Simulation summary

| Formula | System | Method | Result |
|---|---|---|---|
| gaseous NbOBr⁻ | quartet, anion of: bromooxoniobium | ωB97X-D3(BJ) | niobium–oxygen distance 1.720 angstrom; niobium–bromine distance 2.600 angstrom; θ_Br-Nb-O 132 deg |
| first intermediate along the pathway for aqueous Nb–O cleavage by HCl in Nb2O5 modeled as the NbO(OH)2-ONbO(OH)2 cluster | 3 further explicit waters, etchant at 1 mol/L, its parts already together, a path on which the metal first binds the new group; at this point: with the bond whole and a new group other than water on the metal | B3LYP-D4/C-PCM | Nb(central)–O(leaving) bond length 1.864 angstrom; new Nb–Cl bond length 2.463 angstrom; angle between the newly formed bond and the leaving-group bond 96 deg |
| gaseous NbOF2⁺ | singlet, cation of: difluorooxoniobium | ωB97X-D3(BJ) | niobium–oxygen distance 1.642 angstrom; Nb–F interatomic distance (central atom to ligand) 1.811 angstrom; angle subtended at Nb by two F atoms 114 deg; θ_F-Nb-O 107 deg |
| fourth transition state in the aqueous cleavage of the Nb-O bond of NbO(OH)2-ONbO(OH)2 (a cluster model of Nb2O5) by HF2⁻ | 3 further explicit waters, etchant at 1 mol/L, a path on which the metal first binds the new group; at this point: Nb-O breaks | B3LYP-D4/C-PCM | Nb(central)–O(leaving) bond length 3.506 angstrom; absolute value of the imaginary frequency 40 cm⁻¹ |
| the transition state of the gas-phase ligand exchange Nb(CH3O)5 + SiH2Cl2 → Nb(CH3O)4Cl + SiH2ClOCH3 | singlet path, step 2 of 2 | ωB97X-D3(BJ) | length of the Nb–O bond that is cleaved in the reaction 2.19 angstrom; Mayer bond order of the reaction's scissile Nb–O bond 0.30; length of the Si–Cl bond that is cleaved in the reaction 2.27 angstrom; Mayer bond order of the reaction's scissile Si–Cl bond 0.72; Nb–Cl distance (bond formed in the reaction) 2.61 angstrom; Nb–Cl Mayer BO (bond made in the reaction) 0.51 |
| gas-phase ligand exchange between Nb(CH3O)5 and AlH3 to form NbH(CH3O)4 and AlH2(CH3O) | - | ωB97X-D3(BJ) | first reactant's reacting Nb–O bond length 1.90 angstrom; Mayer bond order of the first reactant's reacting niobium–oxygen bond 0.96; Hirshfeld charge of Nb in the first reactant 1.00 e; reacting Al-H bond distance in reactant 2 1.59 angstrom; Al–H Mayer bond order in the second reactant (reacting bond) 0.95; Al Hirshfeld charge (reactant 2) 0.49 e |